Computed values

The point defect Al_{Zn} in Fr2ZnSe2 (space group Ibam) (1/6 substitution) was studied in GGA-PBEsol, where its ΔE_sub equals 0.6 eV.

A neutral Pt vacancy (site 2 of 4) in Sr3Pt8Zn (space group Cm) (36-atom cell) was studied in r²SCAN, where its mean outward NN displacement Δr around the defect equals 0.029 Å and its displacement d_max of the most displaced host atom equals 0.138 Å.

The point defect Ga_{Zn} (12-fold site) in Zr3Zn3N (space group Fd-3m) (1/12 substitution) was studied in r²SCAN, where its ΔE_sub equals -0.5 eV.

Within GGA-PBEsol, the point defect P_{S} (site 2 of 2) in ordered SrS0.8Se0.2 (space group C2/m) (1/12 substitution) is found to have a net spin magnetisation per cell of 1 Bohr magnetons.

Within GGA-PBEsol, the (11-20) surface of Co5Pd3 (space group P3m1) (3.9 Å film) is found to have an average distance from each atom to its closest neighbor of 2.365 Å, a z_max − z_min of the slab's atomic positions of 2.760 Å and a minimum distance between any two atoms of 2.194 Å.

The (100) face of Ca2ZrO4 (space group Pbam) (slab thickness = 8.5 Å) was studied in HISS, where its E_vac − E_VBM equals 7.1 eV.

Within BLYP, the neutral point defect Pd_{Pt} (site 3 of 4) in Ti2PtPdGe2 (space group Pm) (48-atom supercell, referenced to the pure elements) (remark: doubtful: it includes the strain energy of another functional's geometry) is found to have a defect formation energy of 0.7 eV.

Within GGA-PBEsol, the (110) surface of Ni2CuSb (space group Fm-3m) (8.3 Å film) is found to have a work function Φ of 4.7 eV.

The point defect Ga_{Si} in Mg3ZnSi2O8 (space group P-3m1) (1/6 substitution) was studied in PBEsol+D3 (remark: doubtful: it includes the strain energy of another functional's geometry), where its ΔE_sub equals 5.2 eV.

The (001) face of SrZn (space group Pnma) (slab thickness = 12.4 Å) was studied in HSE, where its work function Φ equals 2.7 eV.

Co3PtPd (space group R3m) was studied in GGA-PBEsol, where its cell volume per atom equals 12 Å³ per atom.

Ba3CaTe2Se2 (space group Cmmm) was studied in HSE, where its formation energy per atom equals -2.0 eV per atom.

Within GGA-PBEsol, the point defect Al_{Ir} in A15 Nb3Ir (1/8 substitution) is found to have a N(E) within ~0.4 eV of E_F of 0.784 states/eV per atom.

Ca2Pd3RhGe2P2 (space group C2) was studied in BEEF-vdW, where its cell volume per atom equals 18 Å³ per atom.

A neutral Pb vacancy (next to 3 S and 3 Te) in Pb2STe (space group P-1) (32-atom cell, from the pure elements) was studied in PET-OMAD-S (machine-learned potential), where its defect formation energy equals 1.4 eV.

Within r²SCAN+D3(BJ)-ATM, the neutral point defect P_{Ga} (site 3 of 7) in Ga7AlP7As (space group Cm) (32-atom supercell, referenced to the pure elements) (remark: doubtful) is found to have a defect formation energy of 3.0 eV.